* Cu$_6$La$_2$CaBa$_3$O$_{14}$ (space group Cmm2): r²SCAN minimum copper–oxygen bond distance d$_{min}$ 1.83 Å, minimum calcium–oxygen bond distance d$_{min}$ 2.43 Å, minimum lanthanum–oxygen bond distance d$_{min}$ 2.47 Å, minimum barium–oxygen bond distance d$_{min}$ 2.73 Å
* FeKCl$_3$ (space group Pnma): r²SCAN+U m$_h$* along b 4.0 mₑ
* Sn$_4$TeSe$_4$ (space group I4/m): r²SCAN+rVV10 DOS at E$_F$ 0.41 per eV per atom
* CoWNb (space group Fddd): r²SCAN maximum ρλ over the transport axes 22.0 ×10⁻¹⁶ Ω m²
* RaAc2MnS5 (space group I4/mcm): r²SCAN + SOC magneto-crystalline anisotropy energy density K$_{MCA}$ 0.16 MJ/m³, anisotropy energy E$_{ani}$ 0.24 meV per magnetic atom
* GeTaSe$_4$ (space group C2/m): r²SCAN+rVV10 reflectivity (450 nm) 34 %, reflectivity (550 nm) 36 %, reflectivity (633 nm) 39 %, reflectivity (650 nm) 39 %
* Zn$_2$RuY$_3$ (space group P4/mmm): r²SCAN volume-specific absorption cross-section σ$_{abs}$/V of a small sphere in H₂O (400–700 nm) 18 μm²/μm³, volume-specific absorption cross-section σ$_{abs}$/V of a small sphere in H₂O (700–1350 nm) 8.0 μm²/μm³
* trirubidium arsenide (Rb$_3$As) (space group P6$_3$/mmc): r²SCAN+rVV10 ΔE$_f$ -0.4 eV atom⁻¹
* Sn$_3$Ni$_2$ (space group P6$_3$/mmc): r²SCAN color coordinate L* 84, a* (CIELAB colour) -3, CIELAB b* 3, C* value in CIELAB color space 5
* MnMgB$_4$ (space group Cmmm): r²SCAN average Bader volume of Mg 5.0 Å^3, average Bader volume of Mn 9.2 Å^3, average Bader volume of B 9.5 Å^3
* Ta4CoAs (space group I422): r²SCAN electric field gradient (EFG) V$_{zz}$ at tantalum nuclei 20.7 ×10²¹ V/m², Ta quadrupolar asymmetry parameter η$_Q$ 0.97, magnitude of the Ta quadrupole coupling constant 1583 MHz, max. NQR freq. (Ta) 305 MHz, electric field gradient (EFG) V$_{zz}$ at cobalt nuclei 7.49 ×10²¹ V/m², Co quadrupolar asymmetry parameter η$_Q$ 0.01
* C$_{10}$H$_8$F$_2$O$_2$ (space group P1): HSE calculated bandgap 4.6 eV
* Al$_5$AuRu$_4$ (space group P4/mmm): r²SCAN mean Bader charge on ruthenium atoms -2.19 e, mean Bader charge on gold atoms -1.48 e, mean Bader charge on aluminum atoms 2.05 e
* Mn$_2$Cs$_3$Br$_8$ (space group R$\bar{3}$m): r²SCAN+U+rVV10 magnetization M 0.7 μ_B/atom
* Sr2Ca2P2O (space group I4/mmm): GW (G₀W₀@r²SCAN) calculated bandgap 2.4 eV
* RbAuS$_2$O$_8$ (space group P$\bar{1}$): HSE calculated smallest direct band-gap energy E$_g$,dir 3.61 eV, calculated band-gap energy (incl. SOC) 3.52 eV, calculated direct gap E$_g$,dir with spin-orbit coupling included 3.68 eV
* Ti$_5$HfC$_5$ (space group C2/m): r²SCAN Hf 5d electron count per atom (filled states) 3.0, Ti 3d electron count per atom (filled states) 2.7, centre of gravity of the occupied Ti 3d states with respect to the Fermi energy -2.66 eV, C 2p electron count per atom (filled states) 3.4, centre of gravity of the occupied C 2p states with respect to the Fermi energy -3.17 eV
* Cs2LiRhH6 (space group P-3m1): r²SCAN mean atomic volume 17 A^3/atom
* K4Ac3PuO8 (space group R-3m): r²SCAN separation of the two highest valence bands in the VBM spin channel 0.11 eV, energy distance to the opposite-spin VBM 2.66 eV
* PdTeIBr (space group P$\bar{1}$): r²SCAN+rVV10 effective mass of holes in a direction inclined at 27° to [11$\bar{1}$] 0.45 mₑ, effective mass of holes in a direction inclined at 14° to [1$\bar{1}$1] 1.8 mₑ, effective mass of holes in a direction inclined at 15° to [1$\bar{1}$$\bar{1}$] 4.2 mₑ
* vanadyl molybdate (VMoO$_5$) (space group Cm): r²SCAN+U+rVV10 depth of the other spin channel's band edge below the valence band maximum 1.59 eV, opposite-spin conduction band edge above the CBM 0.30 eV
* Al$_5$Cu$_4$Fe (space group P4/mmm): r²SCAN minimum iron–aluminum bond distance d$_{min}$ 2.47 Å, minimum copper–aluminum bond distance d$_{min}$ 2.54 Å
* C28H22Cd3O20P4 (space group P-1): r²SCAN+rVV10 shear modulus G 11.7 GPa, Young's modulus (Y) 30.2 GPa, Poisson coefficient 0.29, calculated density 2.37 g/cc, modulus of hydrostatic compression 12.0 GPa, Ranganathan–Ostoja-Starzewski anisotropy index 14
* Co$_9$V$_2$Nb (space group P4/mmm): r²SCAN Nb atomic magnetic moment μ(Nb) -0.33 μB, V atomic magnetic moment μ(V) -1.10 μB